DFT results

orthorhombic Ca₂RhAgGa in No. 44, on the lattice of Ca2RhCuGa
functional: HSE06
min. optical phonon freq. at Γ (imag. as negative): 90.25 1/cm

orthorhombic Ti₂TaAu in No. 40
functional: PET-OMAD-S (machine-learned potential)
min. optical phonon freq. at Γ (imag. as negative): 92.13 1/cm

rhombohedral GST124 in No. 160
functional: LDA
min. optical phonon freq. at Γ (imag. as negative): 39.14 1/cm

trigonal K₂CdSnBi₂ in No. 156
functional: r²SCAN
min. optical phonon freq. at Γ (imag. as negative): 17.87 1/cm

Pd7Zn in I4/mmm
functional: PET-OMAD-S (machine-learned potential)
min. optical phonon freq. at Γ (imag. as negative): 98.62 1/cm

CuAu-type copper indium sulfide, -0.5% biaxial strain in the (001) plane
functional: BEEF-vdW
min. optical phonon freq. at Γ (imag. as negative): 63.05 1/cm

B1 potassium fluoride, -0.8% biaxial strain in the (111) plane
functional: PBEsol
min. optical phonon freq. at Γ (imag. as negative): 186.8 1/cm

orthorhombic ordered Rb₀.₅K₀.₅AuSe₀.₅S₀.₅ in No. 38
functional: PBEsol
min. optical phonon freq. at Γ (imag. as negative): 23.16 1/cm
one-third of the trace of the high-frequency dielectric tensor: 4.855
long-wavelength index of refraction (isotropic average): 2.204